Formula & Symmetry & Case & Theory & Remark & Specific surface energy [J m-2] & measured \\
\hline
Na$_2$LiCo$_3$O$_6$(100) & C2/m & 18.9 Å film & PBE+U & doubtful: it includes the strain energy of another functional's geometry & 0.8 & - \\
Pd$_4$Se(001) & P$\bar{4}$2$_1$c & 8.5 Å film & PET-MAD-S 1.6 (machine-learned potential) & - & 1.3 & - \\
HgGeNAs(11$\bar{2}$0) & P3m1 & 5.8 Å film & PET-OMat-S (machine-learned potential) & - & 0.3 & - \\
AuCu$_4$(10$\bar{1}$1) & R$\bar{3}$m & 4.6 Å film & LDA & - & 1.6 & Cu0.8Au0.2 (alloy): mean surface energy = 1.16 J/m² (1123 K) \\
W$_2$Mo(010) & Cmmm & 9.5 Å film & MACE-MPA-0 (machine-learned potential) & - & 3.7 & - \\
K$_2$RbCl$_3$(110) & I4/mmm & 12.7 Å film & PBE+D3 & doubtful: it includes the strain energy of another functional's geometry & 0.2 & - \\
orthorhombic tridymite (silica) & C222$_1$ & (110) facet, 4.4 Å film & PBEsol+D3(BJ) & doubtful: it includes the strain energy of another functional's geometry & 0.7 & SiO2 (amorphous): mean surface energy = 0.27 J/m² (surface enthalpy) \\
InGaAlAs$_3$(010) & Cm & 8.3 Å film & PBE+D3 & doubtful: it includes the strain energy of another functional's geometry & 0.7 & - \\
W$_4$BO(100) & I$\bar{4}$m2 & 6.5 Å film & PBE & - & 1.9 & - \\
MgPb(001) & Pmma & 5.3 Å film & PBEsol & - & 0.5 & - \\
NaCl-type magnesium selenide(001) & - & 8.2 Å film & PBEsol & - & 0.4 & - \\
MoNi(101) & P4/mmm & 10.7 Å film & PBEsol & - & 2.6 & - \\
Sc$_5$InN$_6$(010) & Cmmm & 20.5 Å film & PBE & - & 1.1 & - \\
HfZr2N3 & P-3m1 & (10-10) surface, 5.5 Å film & LDA & - & 3.1 & - \\
Mg4TeSe3 & R3m & (11-20) surface, 8.7 Å film & PBE & - & 0.4 & - \\
iron diantimonide(001) & Pnnm & 7.8 Å film & PBEsol & doubtful & 1.3 & - \\